DFT results

Cu at the Σ9 (221)[1-10] symmetric tilt grain boundary in fcc Ir, substituting for Ir, 2.25 solute atoms per nm²; r2SCAN; smallest distance between an copper atom and any iridium atom: 2.53 Å; Q_Bader of solute Cu: 0.38 e; segregation-induced normal expansion of the grain boundary, relative to the undecorated boundary: -0.03 Å